Formula; Space group; Case; Theory; Lowest q = 0 optical phonon frequency ν_opt (minus sign if imaginary) [cm^-1]
PtRb2C2; P-3m1, No. 164; using the K2PtC2 cell parameters; PBE; 43.75
Mg5S2Se2Te; Imm2, No. 44; -; SevenNet-l3i5 (machine-learned potential); 50.87
MgSiCSe; R3m, No. 160; -; LDA; 115.1
Zn3CdMg2O6; P3m1, No. 156; -; MACE-MPA-0 (machine-learned potential); 59.15